* ordered Hf0.5Ti0.5Au (P4mm), P = 2.5 GPa: r2SCAN meta-GGA calculated VBM–CBM gap 0.00 eV